Computed values

When S [P21/c] (-1.2% uniaxial strain along [001]) is calculated with HSE06+D3, the lattice constant a is 10.79 Å, the lattice constant b is 7.479 Å, the lattice constant c is 16.07 Å, the density is 1.912 g/cm³, the mean distance to the nearest neighbour is 2.034 Å and the shortest distance from S to its first shell of neighbours is 2.031 Å. In the lab, unstrained S (octahedral (orthorhombic), Fddd) shows a density of 2.07 g/cm³ (273 K).
We ran r2SCAN on Pb$_4$HgS$_4$Te [I4/m] and found that its lattice constant a is 9.581 Å, its lattice constant c is 5.933 Å, its density is 7.838 g/cm³ and its mean distance to the nearest neighbour is 2.903 Å.